DFT results

Cr (Im-3m, cubic), substitutional vanadium atom, 12.5% V doping by SCAN (remark: doubtful) => N(E) within ~0.4 eV of EF 0.564 states/eV per atom
Ta2Si (Fm-3m, cubic), V_Ta⁰, 24-atom host supercell by PW91 => N(E) within ~0.4 eV of EF 0.643 states/eV per atom
IrNi3GeSi3 (Pm), Sb substituting for Si (next to 2 Ge, 1 Ir and 5 Ni), 8.33% Sb by vdW-DF => N(E) within ~0.4 eV of EF 0.298 states/eV per atom
Na2Mn2AsSb (P4mm, tetragonal), Sn_Sb, substituted fraction x = 1/4 by DFT (LDA) (remark: not the ground state) => N(E) within ~0.4 eV of EF 0.685 states/eV per atom, spin polarisation in the vicinity of the Fermi level -8.60 %, total spin moment ms of the cell 18.68 μ_B, max. atomic spin moment ms 2.628 μ_B
orthorhombic CoTe2, Zn_Co, substituted fraction x = 1/8 by DFT-PBE => N(E) within ~0.4 eV of EF 0.693 states/eV per atom, max. atomic spin moment ms 0.002 μ_B
TiMo3C2N2 (P-3m1, trigonal) by WC => N(E) within ~0.4 eV of EF 0.336 states/eV per atom
TiNb3Al2C2 (P3m1, trigonal) by DFT-PBE => N(E) within ~0.4 eV of EF 0.371 states/eV per atom
MoAlB MAB phase (Cmcm), C substituting for B, 1 in 10 by DFT (LDA) => N(E) within ~0.4 eV of EF 0.243 states/eV per atom